Within revPBE+SOC, a sheet of MoS2 (remark: without LO-TO splitting) is found to have a maximum zone-center phonon frequency (no LO-TO splitting) of 453 cm⁻¹.

Within PBEsol, CaMg2Bi2 in P-3m1 (-0.5% uniaxial strain along [1-100]) is found to have a lowest optical-branch frequency at the BZ center (negative for an imaginary mode) of 55.78 cm⁻¹.

Sc₂PbSe₄ in Pnma, No. 62 was studied in PBE, where its V/N equals 25.1 Å³ per atom.

Within PBEsol, La-123 (Ba₂LaCu₃O₇) in Pmmm, No. 47 (+1% biaxial strain in the (001) plane) is found to have a V/N of 13.8 Å³ per atom.

Within PBE, Mo₅Ge₃ in I4/mcm, No. 140 (+1.6% biaxial strain in the (001) plane, other dimensions held) is found to have an average distance from each atom to its closest neighbor of 2.601 Å, a shortest center-to-vertex distance in the Ge coordination polyhedron of 2.497 Å and a longest Ge bond length in the first coordination shell of 2.843 Å.

Within PBEsol, ordered InTe₀.₅S₀.₅ in R3̄m, No. 166 (remark: doubtful: it includes the strain energy of another functional's geometry) is found to have a formation energy per atom of -0.32 eV/atom.

A two-dimensional structure of mercuric bromide (HgBr₂) was studied in PBE, where its lowest optical-branch frequency at the BZ center (negative for an imaginary mode) equals 18.13 cm⁻¹.

Al₃PAs₂ in Imm2, No. 44 (+2% uniaxial strain along [010]) was studied in LDA, where its V/N equals 21.7 Å³ per atom.